DFT-r2SCAN gives ScMg2Al intermetallic [#47] a ΔH_f of -0.20 eV/atom.

DFT-HSE06 predicts that thallium yttrium bismuth selenide (Tl2YBiSe4) [#10] has a calculated smallest valence-to-conduction band separation at the same k-point of 1.54 eV, a bandgap calculated with spin–orbit coupling (SOC) of 0.36 eV and a calculated direct band gap with SOC of 0.81 eV.

DFT-r2SCAN gives La3Ni3Zn intermetallic [#63] a hyperbolic bandwidth of 0.00 eV and a mean imaginary part of the interband dielectric function from 800 to 2500 nm of 45.

DFT-r2SCAN predicts that cesium thallium indium fluoride (Cs2TlIn3F12) [#166] has a m_n* parallel to the (001) plane of 1.0 m0 and an electron effective mass along [001] of 16 m0.

DFT-r2SCAN gives TaMoMn4 intermetallic [#216] (remark: With all its spins parallel, the crystal lies 110 meV per spin above this order in r2SCAN, which is far less than in the model. So its spins don't follow the model, and none of these values can be relied on) a mean local plus induced spin moment per Mn atom of 2.73 Bohr magnetons.

DFT-r2SCAN gives zirconium gallium antimonide (Zr5Ga2Sb2) [#64] an ε_2^inter(3 eV) of 12 and an ε_2^inter(5 eV) of 12.

DFT-r2SCAN predicts that Ca2CuZn [P4/mmm] has a Ca 3d PDOS at E_F (states/eV/Ca atom) of 0.76, a Cu 3d PDOS at E_F (states/eV/Cu atom) of 0.064 and a Zn 3d PDOS at E_F (states/eV/Zn atom) of 0.007.

DFT-r2SCAN gives uranium borocarbide [#63] a main component V_zz of the EFG tensor at B of -0.56 ×10²¹ V/m², an electric field gradient asymmetry η at the boron nucleus of 0.07, a modulus of the boron nuclear quadrupole coupling e²Qq/h of 0.545 MHz, a highest-frequency B NQR line of 0.273 MHz, a main component V_zz of the EFG tensor at C of -0.52 ×10²¹ V/m² and an electric field gradient asymmetry η at the carbon nucleus of 0.16.

DFT-r2SCAN gives lanthanum nickel platinum phosphide (La2NiPtP2) [#187] a d_NN(Ni–P) of 2.38 angstrom, a d_NN(Pt–P) of 2.38 angstrom and a d_NN(La–Ni) of 3.11 angstrom.

DFT-HSE06 predicts that rubidium rhenium selenide (Rb2Re3Se6) [#15] has a calculated band gap of 1.84 eV.

DFT-r2SCAN gives Ba5SrIn3 intermetallic [#193] a plasma energy of 2.28 eV, a square root of the mean-square Fermi velocity of 2.74 ×10⁵ m/s, a bulk resistivity × electron mean free path of 27.7 ×10⁻¹⁶ Ω m², a min. plasma freq. of 2.01 eV, a Drude plasma energy (maximum over directions) of 2.74 eV and a ρ × λ (best axis) of 19.8 ×10⁻¹⁶ Ω m².

DFT-r2SCAN predicts that barium aluminum germanide (BaAlGe3) [#42] (remark: metallic, and in good metals electrons carry most of the heat) has a ratio of bulk modulus to shear modulus of 2.18, a longitudinal speed of sound of 4.15 km/s, a transverse sound velocity of 2.22 km/s, a mean sound velocity v_m of 2.48 km/s, a T_D of 258 K and a minimum lattice thermal conductivity of 0.59 W m⁻¹ K⁻¹.

DFT-r2SCAN predicts that molybdenum manganese cobalt boride (MoMnCo21B6) [#216] has a n(Mo 4d) per atom summed over filled states of 5.3, a centroid of the occupied Mo 4d PDOS (E_F = 0) of -3.32 eV, a n(Mn 3d) per atom summed over filled states of 5.7, a centroid of the occupied Mn 3d PDOS (E_F = 0) of -2.24 eV, a n(Co 3d) per atom summed over filled states of 7.8 and a centroid of the occupied Co 3d PDOS (E_F = 0) of -2.58 eV.

r2SCAN+U predicts that Ba4Mn3O10 [Cmce] has a first-order pressure coefficient of the electronic gap of 13.5 meV/GPa, a calculated derivative of the band gap with respect to ln V of -1.50 eV, a calculated derivative of the smallest direct gap with respect to ln V of -1.63 eV, a slope of ln(magnetic moment) vs. ln(volume) of 0.35 and a bulk modulus B of 111 GPa.

r2SCAN+rVV10 predicts that K3Rb4O2I3 [#71] has an electron band mass of 0.36 m0.

DFT-r2SCAN gives Y5PtCu4 intermetallic [#123] a hyperbolic bandwidth of 0.00 eV and a mean imaginary part of the interband dielectric function from 800 to 2500 nm of 28.